{"compound": "CuRbCs4O2Te", "space_group": "P4/mmm, No. 123", "system": "under +3.38% shear between [110] and [001]", "method": "SevenNet-0 (machine-learned potential)", "remark": "without LO-TO splitting", "highest optical phonon frequency at Γ [cm-1]": 617}
{"compound": "In2KClBr2", "space_group": "I4/mmm, No. 139", "method": "PBEsol", "bulk modulus [GPa]": 20}
{"compound": "IrRuLaB2", "space_group": "I-4m2, No. 119", "method": "r²SCAN+rVV10", "cell volume per atom [Å^3/atom]": 15.7}
{"compound": "ordered MgS0.4Te0.6", "space_group": "I-4m2, No. 119", "method": "HSE06", "cell volume per atom [Å^3/atom]": 28.8}
{"compound": "Ti3VC4", "space_group": "I4/mmm, No. 139", "method": "r²SCAN+SOC", "formation energy per atom [eV atom⁻¹]": -0.93}
{"compound": "Ru3P2", "space_group": "P-3m1", "method": "PBEsol", "bulk modulus [GPa]": 249}
{"compound": "PtRhMo", "space_group": "I4mm, No. 107", "method": "HSE06", "D(E) averaged from about 0.2 eV below to about 0.2 eV above EF [states/eV per atom]": 0.615, "Fermi-surface average of vF [10⁵ m/s]": 6.102}
{"compound": "gallium vanadate", "space_group": "Fd-3m, No. 227", "method": "r²SCAN+D3(BJ)-ATM", "ε(0)": 11.3}
{"compound": "zircon-type hafnium silicate", "system": "uniaxial [001] strain of +1.5%, laterally clamped", "expt.": "unstrained HfSiO4 (amorphous): band gap = 6.0 eV", "method": "r²SCAN+rVV10", "calculated E_gap [eV]": 5.94}
{"compound": "Zn2Ca", "space_group": "Imma, No. 74", "method": "OFR2", "calculated E_gap [eV]": 0.00}
{"compound": "ordered Sn0.5Ge0.5Se2", "space_group": "C2/m, No. 12", "system": "+0.75% equibiaxial strain in (100)", "method": "LDA", "elastic strain energy [meV/atom]": 0.900, "mean in-plane stress σ∥ (positive = tensile) [GPa]": 0.813}
{"compound": "Ga3AlN3As", "space_group": "Cm", "method": "MACE-MPA-0 (machine-learned potential)", "formation energy per atom [eV atom⁻¹]": -0.43}
{"compound": "GaHg2CuTe2S2", "space_group": "C2, No. 5", "method": "r²SCAN", "calculated density [g/cc]": 6.723, "⟨dNN⟩ [angstrom]": 2.456, "unit cell dimension a [angstrom]": 13.46, "lattice constant b [angstrom]": 5.925, "cell parameter along the c axis [angstrom]": 5.856, "cell angle beta (conventional cell) [deg]": 115.4}
{"compound": "La3Y2LuSb3As3", "space_group": "Cm", "method": "MACE-MPA-0 (machine-learned potential)", "lowest q = 0 optical phonon frequency ν_opt (minus sign if imaginary) [cm-1]": 70.04}
{"compound": "WMoRuNi", "space_group": "Pmmm", "method": "optPBE-vdW", "cell volume per atom [Å^3/atom]": 14.2}
{"compound": "LiCa4B3N6", "space_group": "Im-3m", "method": "HSE06", "calculated E_gap [eV]": 3.34}
{"compound": "CoCu2Ru2", "space_group": "Immm, No. 71", "method": "LDA", "magnetic moment [μB/atom]": 0.19}
{"compound": "NiTiP", "space_group": "P63/mmc, No. 194", "method": "SCAN", "D(E) averaged from about 0.2 eV below to about 0.2 eV above EF [states/eV per atom]": 0.623}
{"compound": "Ga3BP3As", "space_group": "Amm2, No. 38", "method": "PBEsol", "lowest q = 0 optical phonon frequency ν_opt (minus sign if imaginary) [cm-1]": 76.21}
{"compound": "InNaRb2Cl4", "space_group": "P2/m, No. 10", "method": "r²SCAN", "formation energy per atom [eV atom⁻¹]": -1.83}
{"compound": "ZnCo4Mn3", "space_group": "R-3m, No. 166", "method": "GAM", "remark": "doubtful: it includes the strain energy of another functional's geometry", "formation energy per atom [eV atom⁻¹]": 0.01}
{"compound": "Al2GaInSb4", "space_group": "P-4m2, No. 115", "method": "PBEsol", "bulk modulus [GPa]": 51}
{"compound": "GaAlSrGe2O8", "space_group": "P3, No. 143", "method": "PBEsol", "bulk modulus [GPa]": 87}
{"compound": "Hf2NaN3", "space_group": "P-3m1, No. 164", "method": "LDA", "cell volume per atom [Å^3/atom]": 12.2}